Ge–Ge oxidation by H2SO5(aq) in the Ge(GeH3)2(OH)-GeH3 cluster model of Ge, 3 additional explicit water molecules, 1 M preassociated etchant, single-step oxidation
functional: ωB97M-V/C-PCM//B3LYP-D4
remark: this method missed its lab check; the change with temperature is unreliable; B3LYP-D4 and ωB97M-V disagree, so the saddle may be misplaced; probably too high, as this functional overestimates saddles with a long O-O bond; ωB97M-V's barriers for Ge and SiGe are far above those from measured etch rates
lg(k/s⁻¹) per bond from Eyring theory at 80 °C and c(preassociated etchant) = 1 mol/L: -6.1
lg(k/s⁻¹) per bond from Eyring theory at 130 °C and c(preassociated etchant) = 1 mol/L: -4.9

the aqueous cleavage of the Si-O bond of SiF3-OSiH3 (a cluster model of SiO2) by acid hydrolysis with H3O⁺, 2 further explicit waters, etchant at 1 mol/L, associative path
functional: DLPNO-CCSD(T)/CBS//B3LYP-D4 plus ωB97M-V/SMD solvation
remark: this method missed its lab check; the change with temperature is unreliable; probably too high, as the hydronium must stay beside the bond
log10 of the Eyring rate constant per bond (s⁻¹) at 80 °C and 1 M etchant: -0.4
log10 of the Eyring rate constant per bond (s⁻¹) at 160 °C and 1 M etchant: 0.4

the aqueous cleavage of the Si-Ge bond of SiH(GeH3)(OH)-GeH3 (a cluster model of SiGe) by NH2O⁻, 3 further explicit waters, etchant at 1 mol/L, associative path
functional: ωB97M-V/C-PCM//B3LYP-D4
remark: this method missed its lab check; the change with temperature is unreliable; ωB97M-V's barriers for Ge and SiGe are far above those from measured etch rates
log10 of the Eyring rate constant per bond (s⁻¹) at 80 °C and 1 M etchant: 7.0

reaction of the F⁻ anion with YCl2(H2O)–OY(OH)2(H2O) (model compound for Y2O3) that cleaves the Y–O linkage in water, 3 additional explicit H₂O, etchant at 1 mol L⁻¹, path starting with binding of the new group at the metal center
functional: ωB97M-V/C-PCM//B3LYP-D4
remark: this method missed its lab check; the metal has fewer neighbors than in many solids, so may react far more easily than its film; the metal may hold too few waters; ωB97M-V's barriers on metals are below measured ones; forms with a further bridge, which can be much lower, were left out
log10 of the Eyring rate constant per bond (s⁻¹) at 25 °C and 1 M etchant: 0.7

Si–Si bond oxidation in SiF3-SiH2OH (Si cluster model) by aqueous HO2⁻, 3 extra explicit H2O, [etchant] = 1 M, multistep oxidation pathway
functional: LC-ωPBE-D3(BJ)/SMD//B3LYP-D4
remark: this method missed its lab check; the change with temperature is unreliable
log10 of the Eyring rate constant per bond (s⁻¹) at 80 °C and 1 M etchant: 3.4

splitting of Ge(OGeH3)2(OH)-OGeH3 (GeO2 model cluster) at the Ge–O bond by H2O2 (its O–O bond remaining unbroken) under aqueous conditions, extra explicit waters: 3, etchant: 1 M, mechanism: associative
functional: ωB97M-V/C-PCM//B3LYP-D4
remark: this method missed its lab check; the change with temperature is unreliable
log10 of the Eyring rate constant per bond (s⁻¹) at 80 °C and 1 M etchant: 0.8

cleavage of the Si-N bond in Si(NHSiH3)F2-NHSiH3 (Si3N4 cluster model) by aqueous F⁻ in the presence of NH4⁺, associative reaction path, 1 M etchant as a preformed complex, 3 added explicit waters
functional: ωB97M-V/C-PCM//B3LYP-D4
remark: this method missed its lab check; the change with temperature is unreliable; a lower path may exist; ωB97M-V's Si-N barriers are far below those from measured etch rates
lg(k/s⁻¹) per bond from Eyring theory at 80 °C and c(preassociated etchant) = 1 mol/L: 5.2

the aqueous cleavage of the Si-Si bond of SiH-Si at a corner of a ten-atom cage cut from silicon and capped with H, as on a (111) face (a cluster model of silicon) by acid hydrolysis with H3O⁺, 3 further explicit waters, etchant at 1 mol/L, direct path with no adduct
functional: PBE0-D3(BJ)/SMD//B3LYP-D4
remark: this method missed its lab check; the change with temperature is unreliable; probably too high, as the hydronium must stay beside the bond
log10 of the Eyring rate constant per bond (s⁻¹) at 80 °C and 1 M etchant: -17.6
log10 of the Eyring rate constant per bond (s⁻¹) at 160 °C and 1 M etchant: -13.7

the aqueous oxidation of the Si-H bond of SiH2(CH3)-H (a cluster model of hydrogen-rich SiC or SiCO) by HO2⁻, 3 further explicit waters, etchant at 1 mol/L, multistep oxidation
functional: LC-ωPBE-D3(BJ)/SMD//B3LYP-D4
remark: this method missed its lab check; the change with temperature is unreliable
log10 of the Eyring rate constant per bond (s⁻¹) at 80 °C and 1 M etchant: -4.5

aqueous cleavage of the Ge-Si bond of Ge(OH)2-Si on an edge of a ten-atom cage cut from silicon and capped with H, as on a (100) face, with Si elsewhere (a cluster model of SiGe) by water, microsolvated by 3 additional waters, in pure water, direct adduct-free channel
functional: r²SCAN-D4/SMD//B3LYP-D4
remark: this method missed its lab check; the change with temperature is unreliable; rough, as its top isn't a saddle; ωB97M-V's barriers for Ge and SiGe are far above those from measured etch rates
log10 of the per-bond transition state theory rate in s⁻¹ at 80 °C in pure H2O: -6.7
log10 of the per-bond transition state theory rate in s⁻¹ at 160 °C in pure H2O: -4.9

Si–Ge bond oxidation reaction between SiH2(OH)-GeH3 (cluster representation of SiGe) and the aqueous H2O2/HF system, stepwise oxidation mechanism, with 3 additional explicit waters, etchant as a preformed complex at 1 M
functional: r²SCAN-D4/SMD//B3LYP-D4
remark: this method missed its lab check; the change with temperature is unreliable; ωB97M-V's barriers for Ge and SiGe are far above those from measured etch rates
lg(k/s⁻¹) per bond from Eyring theory at 80 °C and c(preassociated etchant) = 1 mol/L: 3.8

reaction of H3PO4 with SiF3–OSi(OH)3 (model compound for SiO2) that cleaves the Si–O linkage in aqueous solution, extra explicit waters: 6, etchant: 1 M, mechanism: associative
functional: ωB97M-V/C-PCM//B3LYP-D4
remark: this method missed its lab check; the change with temperature is unreliable; a lower path may exist
log10 of the Eyring rate constant per bond (s⁻¹) at 80 °C and 1 M etchant: 3.0
log10 of the Eyring rate constant per bond (s⁻¹) at 160 °C and 1 M etchant: 2.6